## Zn3Cu2Zr in P6/mmm, #191
r²SCAN results
width of hyperbolic range: 0.00 eV
mean interband ε2 from 800 to 2500 nm: 44

## NpSc2Na3Se6 in C2/m, #12
r²SCAN results
energy above hull: 13 meV/atom
cohesive energy: 4.38 eV/atom
density: 4.93 g/cm³
formation energy with spin-orbit coupling: -1.796 eV/atom

## FePdSb4 in P2/m
r²SCAN results
states at the Fermi level per eV per atom of its element (Fe 3d): 0.44
states at the Fermi level per eV per atom of its element (Pd 4d): 0.097
states at the Fermi level per eV per atom of its element (Sb 5s): 0.023
states at the Fermi level per eV per atom of its element (Sb 5p): 0.16

## Y3GeO7 in C2221, #20
r²SCAN shifted to the HSE06 gap results
refractive index at 589 nm (along a): 2.25
refractive index at 589 nm (along b): 3.25
refractive index at 589 nm (along c): 2.26

## C10H10F3NO7 in P-1
r²SCAN+rVV10 results
energy of formation: -0.74 eV/atom

## CaPbI4 in C2/m
r²SCAN+rVV10 results
hole density of states mass: 0.85 m_e
effective density of valence states at 300 K: 2e+19 per cm³
distance to the next valence band: 0.49 eV

## Mo3NbTi2 in Cmmm, #65
r²SCAN results
colour CIELAB (L*): 78
colour CIELAB (a*): 1
colour CIELAB (b*): -1
colour CIELAB (C*): 1

## MnN2Se2 in C2/m
r²SCAN+rVV10 results
magnetisation: 0.33 T
spin polarisation at Fermi level: 99 %

## SnZnCu2Se3S in P1, #1
r²SCAN results
elastic constant (C11): 89.8 GPa
elastic constant (C12): 55.6 GPa
elastic constant (C13): 55.6 GPa
elastic constant (C22): 89.5 GPa
elastic constant (C23): 55.7 GPa
elastic constant (C33): 90.4 GPa

## YTi2Al20 in Fd-3m
r²SCAN results
colour CIELAB (L*): 87
colour CIELAB (a*): 0.00
colour CIELAB (b*): 3
colour CIELAB (C*): 3

## TcRbBr5 in C2/c, #15
r²SCAN+rVV10 shifted to the HSE06 gap results
refractive index at 589 nm (along b): 2.53
refractive index at 589 nm (perpendicular to the bc plane): 2.74
refractive index at 589 nm (along c): 2.94

## In6LaSr in Pmm2, #25
r²SCAN results
wavelength (dip in reflectance): 420 nm
reflectance (dip in reflectance): 61 %

## Ag3Pt5 in Amm2, #38
r²SCAN results
states at Fermi level with spin-orbit coupling: 0.78 per eV per atom

## ZrCu2Se3 in P21/m, #11
r²SCAN+rVV10 results
shear modulus: 17.9 GPa
Young's modulus: 45.5 GPa
Poisson ratio: 0.27
density: 5.82 g/cm³
hydrostatic bulk modulus: 25.8 GPa
universal anisotropy index: 4.1

## ordered LaSe1.75S0.25 in P1, #1
HSE results
theoretical band gap: 0.55 eV

## NbMnPd2 in P4/mmm
r²SCAN results
resistivity times mean free path along worst axis: 17.3 ×10⁻¹⁶ Ω m²
spin polarisation of current: -54 %